PBEsol+D3 predicts that KMg₄Sb₃ (space group #166) has a volume of 29 Å³ per atom.